half-Heusler TiCoSb, -2% strain applied along the [110] axis; PET-OMAD-S (machine-learned potential); strain-induced change in total energy: 3.725 meV per atom; applied uniaxial stress (σ > 0 for tension): -3.649 GPa
tetragonal Al5P2As3 (space group I-4m2, #119), (110) plane strained biaxially by -1%; DFT (LDA); strain-induced change in total energy: 1.665 meV per atom; average in-plane normal stress (+ tensile, − compressive): -1.262 GPa
rhombohedral InAl3P2As2 (space group R3m, #160), (0001) biaxial strain, ε_∥ = +2%, ε_⊥ = 0; GFN1-xTB (tight binding); strain-induced change in total energy: 8.293 meV per atom; average in-plane normal stress (+ tensile, − compressive): 2.813 GPa
GeBi2Te4 (space group R-3m), -0.75% uniaxial strain along [1-100]; rVV10; strain-induced change in total energy: 0.305 meV per atom; applied uniaxial stress (σ > 0 for tension): -0.382 GPa
tetragonal Ca3LaFe4C4 (space group I4mm, #107), (100) plane strained biaxially by -1%; SevenNet-0 (machine-learned potential); strain-induced change in total energy: 1.008 meV per atom; average in-plane normal stress (+ tensile, − compressive): -0.987 GPa
VP4 (space group C2/c), -0.8% biaxial strain in the (100) plane; PET-OMat-S (machine-learned potential); strain-induced change in total energy: 1.160 meV per atom; average in-plane normal stress (+ tensile, − compressive): -1.380 GPa
trigonal LaCoPoO6 (space group P312, #149), (0001) plane strained biaxially by +1.5%; DFT-r2SCAN; strain-induced change in total energy: 4.973 meV per atom; average in-plane normal stress (+ tensile, − compressive): 3.874 GPa
cubic Al3BN4 (space group P-43m, #215), (110) plane strained biaxially by +1%; MS0; strain-induced change in total energy: 2.757 meV per atom; average in-plane normal stress (+ tensile, − compressive): 5.328 GPa